Calculated properties

compound, space group, case, method, maximum of the electron velocity–field curve at 150 K [10⁷ cm/s], field E at which electron v_d reaches 90% of v_max at 150 K [kV/cm], "electron v_d at 100 kV/cm, 150 K [10⁷ cm/s]", average electron energy at 100 kV/cm and 150 K [eV], "mean electron velocity over the first 50 nm of travel (E = 100 kV/cm, T = 150 K) [10⁷ cm/s]", "longitudinal electron mobility (∥ E, Monte Carlo, 150 K) [cm² V⁻¹ s⁻¹]"
BaBi₂O₆ (barium bismuth oxide), P3̄1m, "bands: hse06, direction: fastest, kelvin: 150, field: 100, length: 50", ensemble Monte Carlo (on r2SCAN's valleys corrected by HSE06), 1.77, 300, 1.09, 0.042, 1.05, 300